Simulation summary

formula	symmetry	method	remark	elongation ratio of the Wulff shape	flatness of the equilibrium crystal shape	area fraction of the dominant facet family in the Wulff shape [%]	Wulff-shape surface energy Σγ_hkl A_hkl/ΣA_hkl [J/m2]	formation energy E_f of 5 nm NPs [eV per atom]	equilibrium morphology sphericity
orthorhombic CsCu6O8	Cmmm	DFT-r2SCAN	with most of the surface rearranged	1.6	2	52	0.40	-0.749	0.76
hexagonal Sc2SbTe	P6_3/mmc	r²SCAN+rVV10	-	1.2	1	44	0.96	-1.094	0.95